Calculated properties

According to PBEsol on r2SCAN geometries, Ta diffusing by the vacancy mechanism in niobium nitride (space group #187) (on the Nb sublattice, in a pair with one Nb vacancy) (remark: not checked against measurements) has a vacancy–solute binding energy, positive for attraction of 0.01 eV.
According to optB86b-vdW on r2SCAN geometries, Cd migration by the vacancy mechanism in TaN (space group P-6m2) (on N's site, paired with a vacancy of N) (remark: not checked against measurements; may not be converged with the cell's size; a structure wasn't relaxed in its final electronic state; the host rearranges differently round the pair and the lone vacancy) has a vacancy–solute binding energy, positive for attraction of 0.87 eV.